- CoIr3 [Imm2], substitutional Au on the Co site (AuCo), substituted fraction x = 1/9: r2SCAN meta-GGA density of states within about 0.4 eV of the Fermi level 0.848 states/eV per atom, spin polarisation near the Fermi level -18.17 %, net spin moment of the cell 25.38 μB, largest spin moment on one atom 2.179 μB
- AuPd4Sc5 [P4/mmm], neutral Pd vacancy (VPd) (site 1 of 2), 40-atom supercell: DFT (PBEsol) density of states within about 0.4 eV of the Fermi level 0.763 states/eV per atom